Calculated properties

Task: estimate the DFT-r2SCAN result for a neutral V_Zn center (4-fold site) in LaZn3Si (space group I4mm) (25-atom cell).
Answer: average outward displacement of the defect's nearest neighbors 0.001 Å and displacement d_max of the most displaced host atom 0.112 Å

Task: estimate the DFT-r2SCAN result for a neutral As_In center (site 4 of 5) in In5AlAs6 (space group C2) (36-atom cell).
Answer: average outward displacement of the defect's nearest neighbors -0.009 Å and displacement d_max of the most displaced host atom 0.020 Å

Task: estimate the DFT-r2SCAN result for a neutral V_W center in WMo3Ge5Si3 (space group P4mm) (48-atom cell).
Answer: average outward displacement of the defect's nearest neighbors -0.034 Å and displacement d_max of the most displaced host atom 0.078 Å

Q: What does DFT-r2SCAN give for a neutral P vacancy (6-fold site) in ScNi6P4 (space group P-6m2) (33-atom cell)?
A: The average outward displacement of the defect's nearest neighbors is 0.092 Å and the displacement d_max of the most displaced host atom is 0.123 Å.